compound, symmetry, system, functional, remark, result
ZrC, P6₃mc, -, HSE06@PBE, -, theoretical bandgap energy 1.23 eV
K2TaNbO6, P4/mmm, -, PBEsol, -, ρ_calc 5.896 g cm⁻³; mean nearest-neighbour distance 2.154 Å; lattice parameter a 3.981 Å; unit-cell parameter c 7.963 Å; shortest interatomic distance involving Nb 1.990 Å
Ge₇C, P3m1, -1.6% biaxial strain in the (0001) plane, r2SCAN, -, strain energy 6.844 meV atom⁻¹; ⟨σ_∥⟩ (tension positive) -3.383 GPa
Sc₅In₂N₇, C2/m, -2.25% biaxial strain in the (001) plane, PBEsol, doubtful, hole effective mass (harmonic mean over directions) 0.491 mₑ
Ga₂NCl, P6̄m2, -, rev-vdW-DF2, doubtful: the gap is so narrow that the bands may be inverted, hole effective mass (harmonic mean over directions) 1.542 mₑ
AlSe, I4/mcm, -, PET-OMAD-S (machine-learned potential), without LO-TO splitting, top zone-centre optical mode 405 cm-1
glaserite-type K₃NaSe₂O₈, -, -, HSE06@PBE, -, theoretical bandgap energy 5.98 eV
Al3As2Sb, P3m1, +1.5% biaxial strain in the (10-10) plane, PET-OMat-S (machine-learned potential), without LO-TO splitting, top zone-centre optical mode 343 cm-1